Computed values

At the HSE06 + Boltzmann transport with a constant mean free path level, La3Ni4Ga2 (C2/m) (r2SCAN structure, axes b < c < a) (remark: the same calculation in r2SCAN missed its lab check) shows a direction-averaged ordinary low-field Hall coefficient RH at 295 K (negative for electrons) of 2.26 ×10⁻¹⁰ m³/C.

At the r²SCAN + spin-orbit coupling + Boltzmann transport with a constant relaxation time level, tetragonal YCu2Ge2 (I4/mmm, no. 139) (r2SCAN structure) (remark: the same calculation in r2SCAN missed its lab check on Hall coefficients for a constant mean free path) shows an ordinary RH (B ∥ a, B → 0, 295 K) of 1.08 ×10⁻¹⁰ m³/C, a RH (ordinary, B → 0, B ∥ c, T = 295 K, negative if electron-like) of 0.070 ×10⁻¹⁰ m³/C and a direction-averaged ordinary low-field Hall coefficient RH at 295 K (negative for electrons) of 0.742 ×10⁻¹⁰ m³/C.

At the LAK + Boltzmann transport with a constant mean free path level, cubic ZrRu3C (Pm-3m, no. 221) (r2SCAN structure) (remark: the same calculation in r2SCAN missed its lab check; the mean Hall coefficient's sign depends on the scattering that is assumed) shows a low-field Hall coefficient R0 at T = 295 K of -0.360 ×10⁻¹⁰ m³/C.

According to r²SCAN + Boltzmann transport with a constant mean free path, LuNiPb (P-62m) (r2SCAN structure) (remark: this method missed its lab check; so anisotropic that a polycrystal's value can lie far from the mean) has an ordinary RH (B ∥ a, B → 0, 295 K) of 1.77 ×10⁻¹⁰ m³/C, a RH (ordinary, B → 0, B ∥ c, T = 295 K, negative if electron-like) of 33.0 ×10⁻¹⁰ m³/C and a direction-averaged ordinary low-field Hall coefficient RH at 295 K (negative for electrons) of 12.2 ×10⁻¹⁰ m³/C.

At the LAK + Boltzmann transport with a constant relaxation time level, bcc Mg (r2SCAN structure) (remark: the same calculation in r2SCAN missed its lab check on Hall coefficients for a constant mean free path; the lattice has imaginary phonons at 295 K in one or more functionals) shows a low-field Hall coefficient R0 at T = 295 K of -0.318 ×10⁻¹⁰ m³/C.

At the PBEsol + Boltzmann transport with a constant mean free path level, rhombohedral Ca2Pd3Ge (R-3m, no. 166) (r2SCAN structure) (remark: the same calculation in r2SCAN missed its lab check; a component's sign depends on the scattering that is assumed) shows an ordinary RH (B ∥ a, B → 0, 295 K) of -4.03 ×10⁻¹⁰ m³/C, a RH (ordinary, B → 0, B ∥ c, T = 295 K, negative if electron-like) of 0.599 ×10⁻¹⁰ m³/C and a direction-averaged ordinary low-field Hall coefficient RH at 295 K (negative for electrons) of -2.49 ×10⁻¹⁰ m³/C.

At the PBEsol + Boltzmann transport with a constant relaxation time level, CsCu4S3 (P4/mmm) (r2SCAN structure) (remark: the same calculation in r2SCAN missed its lab check on Hall coefficients for a constant mean free path; so anisotropic that a polycrystal's value can lie far from the mean) shows an ordinary RH (B ∥ a, B → 0, 295 K) of 4.25 ×10⁻¹⁰ m³/C, a RH (ordinary, B → 0, B ∥ c, T = 295 K, negative if electron-like) of 5.42 ×10⁻¹⁰ m³/C and a direction-averaged ordinary low-field Hall coefficient RH at 295 K (negative for electrons) of 4.64 ×10⁻¹⁰ m³/C.

At the r²SCAN + spin-orbit coupling + Boltzmann transport with a constant mean free path level, tetragonal Zr9Ni11 (I4/m, no. 87) (r2SCAN structure) (remark: the same calculation in r2SCAN missed its lab check) shows an ordinary RH (B ∥ a, B → 0, 295 K) of 3.83 ×10⁻¹⁰ m³/C, a RH (ordinary, B → 0, B ∥ c, T = 295 K, negative if electron-like) of 7.56 ×10⁻¹⁰ m³/C and a direction-averaged ordinary low-field Hall coefficient RH at 295 K (negative for electrons) of 5.08 ×10⁻¹⁰ m³/C.

At the LAK + Boltzmann transport with a constant relaxation time level, orthorhombic ZrPtGe (Pnma, no. 62) (r2SCAN structure, axes b < a < c) (remark: the same calculation in r2SCAN missed its lab check on Hall coefficients for a constant mean free path; its Fermi surface is small, so slight doping could change this greatly) shows an ordinary RH (B ∥ a, B → 0, 295 K) of -219 ×10⁻¹⁰ m³/C, an ordinary Hall coefficient R0 at 295 K in a weak field parallel to b (negative for electron-like carriers) of 43.5 ×10⁻¹⁰ m³/C, a RH (ordinary, B → 0, B ∥ c, T = 295 K, negative if electron-like) of 113 ×10⁻¹⁰ m³/C and a direction-averaged ordinary low-field Hall coefficient RH at 295 K (negative for electrons) of -20.9 ×10⁻¹⁰ m³/C.

At the PBEsol + Boltzmann transport with a constant relaxation time level, cubic LaIrSi (P213, no. 198) (r2SCAN structure) (remark: the same calculation in r2SCAN missed its lab check on Hall coefficients for a constant mean free path) shows a low-field Hall coefficient R0 at T = 295 K of 7.75 ×10⁻¹⁰ m³/C.

At the PBEsol + Boltzmann transport with a constant relaxation time level, cubic GaTa4Se8 (F-43m, no. 216) (r2SCAN structure) (remark: the same calculation in r2SCAN missed its lab check on Hall coefficients for a constant mean free path) shows a low-field Hall coefficient R0 at T = 295 K of -20.5 ×10⁻¹⁰ m³/C.

At the HSE06 + Boltzmann transport with a constant relaxation time level, orthorhombic Ca2Ni3Ge2 (Pmma, no. 51) (r2SCAN structure, axes b < c < a) (remark: the same calculation in r2SCAN missed its lab check on Hall coefficients for a constant mean free path; so anisotropic that a polycrystal's value can lie far from the mean) shows an ordinary RH (B ∥ a, B → 0, 295 K) of -3.95 ×10⁻¹⁰ m³/C, an ordinary Hall coefficient R0 at 295 K in a weak field parallel to b (negative for electron-like carriers) of 1.90 ×10⁻¹⁰ m³/C, a RH (ordinary, B → 0, B ∥ c, T = 295 K, negative if electron-like) of 4.85 ×10⁻¹⁰ m³/C and a direction-averaged ordinary low-field Hall coefficient RH at 295 K (negative for electrons) of 0.931 ×10⁻¹⁰ m³/C.